With r²SCAN, we obtain for a Ga atom (bonded to 4 O; 3.93 Å from the defect) at an O vacancy holding one H (charge -1; as H on metal; the missing O was bonded to 1 In and 2 Ga; nearest metals Ga at 1.6 Å, In at 1.6 Å, Ga at 2.2 Å, In at 3.1 Å and Ga at 3.6 Å) in amorphous InGaZnO4 (cooled at 3 K/ps) (remark: not checked against measurements; a learned potential made the glass; metals trap two of the electrons, and in HSE06 such forms are almost never as stable as charge +1; without the cell's charged background, about 0.2 eV higher per unit of positive charge; with the core hole its sign may differ) an initial-state Ga 1s binding-energy shift (relative to its element's mean in the defect-free film) of 0.12 eV and an initial-state Ga 1s binding-energy shift (relative to the same atom without the defect) of -0.17 eV.